Calculated properties

| Crystal | Symmetry | System | Method | Remark | Result |
|---|---|---|---|---|---|
| Hf2TiNi4Si4 | Immm | - | HSE06 | - | density of states N(E) averaged over approximately E_F ± 0.4 eV 0.247 states/eV per atom |
| MoGeO2 | R-3m, no. 166 | - | GGA-PBEsol | without LO-TO splitting | ω_max(Γ) 599 cm-1 |
| D022 TaPd3 | - | - | LDA | - | density of states N(E) averaged over approximately E_F ± 0.4 eV 0.407 states/eV per atom |
| SrCeN2 | R-3m | (11-20) surface, 10.8 Å film | GGA-PBEsol | - | IP 2.42 eV |
| Y-Sc-Pd compound YSc2Pd3 | P4/mmm, no. 123 | (110) facet, 4.7-Å-thick slab | r²SCAN | - | electron work function 3.20 eV |
| Ir-Rh-Co compound Ir2Rh9Co | P4/mmm, no. 123 | neutral Ir antisite on the Co site, supercell size: 48 atoms | GGA-PBEsol | not the ground state | density of states N(E) averaged over approximately E_F ± 0.4 eV 1.263 states/eV per atom; spin polarisation near the Fermi level -1.31 %; total spin moment m_s of the cell 5.806 μ_B; highest spin moment of any atom 1.620 μ_B |
| L10 CoNi (110) surface | P4/mmm, no. 123 | 8.6-Å-thick slab | LDA | - | net magnetic moment μ 1.18 μB/atom |
| MnFe | R-3m | - | MEAM (force field) | - | volume per atom 12.1 A^3/atom |